Calculated properties

formula & symmetry & system & theory & lattice constant a [Å] & lattice constant c [Å] & density [g/cm³] & mean distance to the nearest neighbour [Å] & shortest distance from Nb to its first shell of neighbours [Å] & longest distance from Nb to its first shell of neighbours [Å] \\
\hline
MoNbSe4 & P-6m2, hexagonal & biaxial ε∥ = +0.75%, (0001) plane & rev-vdW-DF2 & 3.402 & 12.88 & 6.491 & 2.577 & 2.597 & 2.597 \\